Crystal, Symmetry, Functional, Magnetic moment per atom [μ_B/atom]
Ba2In2MnO6, I4/mmm, DFT (PBEsol), 0.37